When tungsten at an interstitial site (Wᵢ) in wurtzite gallium nitride (charge +3, spin 1/2, about Cs symmetry, nucleus: Ga with 4 N at 1.86 to 2.12 Å and 1 Ga at 2.48 Å, 3.29 Å from the atom with the most spin, mean of 2 alike) is calculated with r2SCAN on HSE06 geometries, the ⁶⁹Ga nuclear quadrupole coupling eQV_zz/h is -39.6 MHz and the Voronoi spin population of the atom is 0.008 electrons.